{"compound": "isolated AlN(0001) slab of 7 cation planes built from the P6_3mc wurtzite phase", "system": "2×2 cell, with 3 × (OH⁻ added on the positive face and H⁺ added on the negative face), doped with 1 In for Al per 33 Å² cell, dopants in the middle layers", "method": "r2SCAN+rVV10", "remark": "not checked against measurements", "average ECN of In": 4.0, "average In bond length [Å]": 2.076, "mean QTAIM charge of In [e]": 1.52, "average bond vector change in regions remote from the dopants [Å]": 0.01}